Computed values

1. HfSTe (P3m1, no. 156), ε_[11-20] = -2%, uniaxial: AM05 density of states within about 0.2 eV of the Fermi level 0.254 states/eV per atom, mean Fermi velocity 4.271 10⁵ m/s
2. KLaMoO4 (I4mm, no. 107): PBE density of states within about 0.2 eV of the Fermi level 0.303 states/eV per atom, spin polarisation near the Fermi level 46.67 %, largest spin moment on one atom 1.108 μB
3. Cu2Cd2N (P4/mmm, no. 123), under 3 GPa pressure: PBE density of states within about 0.2 eV of the Fermi level 0.352 states/eV per atom
4. CaNi2As2 (I4/mmm): PBEsol density of states within about 0.2 eV of the Fermi level 0.506 states/eV per atom
5. PtFe (Pm-3m, no. 221): r2SCAN (remark: not the ground state) density of states within about 0.2 eV of the Fermi level 1.100 states/eV per atom, mean Fermi velocity 3.780 10⁵ m/s, spin polarisation near the Fermi level -72.05 %, largest spin moment on one atom 3.315 μB; vs experiment: PtFe (chemically ordered): ordered moment 2.8 μB (for Fe, neutron diffraction)
6. NiAl2 (Fm-3m): LDA (VWN) density of states within about 0.2 eV of the Fermi level 0.429 states/eV per atom, mean Fermi velocity 8.982 10⁵ m/s
7. SrCuNiAs2 (I-4m2, no. 119), biaxially strained by +2.25% in the (110) plane: PBEsol density of states within about 0.2 eV of the Fermi level 0.422 states/eV per atom, energy relative to the unstrained cell 5.328 meV/atom, mean in-plane stress, positive in tension 2.143 GPa
8. Nb4VN5 (P-6m2): revTPSS density of states within about 0.2 eV of the Fermi level 0.125 states/eV per atom